Computed values

r2SCAN gives the (11-20) surface of BiKSSe [R3m, rhombohedral] (d_slab = 6.2 Å) a computed VBM–CBM gap of 1.38 eV.